crystal & case & method & remark & result \\
\hline
NH$_2$-terminated α-cristobalite SiO$_2$(101) (4.9 NH$_2$/nm²) & tetrakis(ethylmethylamido)hafnium adsorbed, 1.63 nm² periodic slab model & r²SCAN+rVV10 & the slab has a lower form; the surface is metastable, as it has a lower form & d$_{min}$(Hf_molecule–N_surface) 2.61 Å; net Bader charge on the adsorbed molecule -0.02 e \\
bare β-Mo2N(001) & tetrakis(dimethylamido)hafnium adsorbed, 1.44 nm² periodic slab model & r²SCAN+rVV10 & r2SCAN+rVV10's magnetism here may be an artefact; the slab has a lower form & d$_{min}$(Hf_molecule–N_surface) 2.29 Å; d$_{min}$(N_molecule–Mo_surface) 2.25 Å; percentage elongation of the most stretched Hf-N bond of the adsorbate 9 %; net Bader charge on the adsorbed molecule -0.24 e \\